Calculated properties

Q: What does SCAN+rVV10 give for MoTaSnSe6 (P3m1)?
A: The formation energy from the elements is -0.45 eV/atom.

Q: What does HSE give for HfTaCu (P4/mmm)?
A: The density of states within about 0.2 eV of the Fermi energy is 0.732 states/eV per atom.

Task: estimate the GGA-PBEsol result for L12 Rh3Ta (+2.4% strain applied along the [001] axis).
Answer: min. optical phonon freq. at Γ (imag. as negative) 117.5 1/cm

Task: estimate the GGA-PBEsol result for Ca2Hf3O8 (calcium hafnium oxide) (C2/m, #12) (strained +1.5% in shear between [100] and [010]) (remark: without LO-TO splitting).
Answer: maximum zone-center phonon frequency (no LO-TO splitting) 648 1/cm

Task: estimate the HSE result for KCuO (potassium copper oxide) (I4/mmm, #139) ((001) in-plane biaxial strain of -3%) (remark: without LO-TO splitting).
Answer: maximum zone-center phonon frequency (no LO-TO splitting) 626 1/cm

Q: What does HSE give for TlHHfF6 (P1, #1)?
A: The calculated bandgap is 6.84 eV.

Q: What does PET-OMAD-S (machine-learned potential) give for Mg2Hg5S7 (magnesium mercury sulfide) (R3m, #160) (strained +1.5% in shear between [0001] and [1-100]) (remark: without LO-TO splitting)?
A: The maximum zone-center phonon frequency (no LO-TO splitting) is 356 1/cm.

Task: estimate the GGA-PBEsol result for Ta3CN2 (Amm2, #38).
Answer: ρ(300 K) 23.0 μΩ cm

Q: What does r²SCAN give for intermetallic MgIn2Sc3Cu6 (Immm, #71)?
A: The calculated bandgap is 0.00 eV.

Task: estimate the HSE result for Mg2Hg2Te3Se (Cm).
Answer: ρ_calc 5.800 g/cm3, mean nearest-neighbour (NN) spacing 2.716 Å, unit-cell edge length a 15.01 Å, lattice constant b 4.540 Å, lattice constant c 7.785 Å and conventional unit cell angle β 100.3 deg

Q: What does MACE-MPA-0 (machine-learned potential) give for CaPtSi2 (calcium platinum silicide) (P63/mmc, #194)?
A: The volume per atom is 18.6 Å^3/atom.

Task: estimate the r²SCAN result for ZrRhPtPd (Pmmm).
Answer: EPC constant λ 0.316 and electron mean free path at room temperature 7.857 nm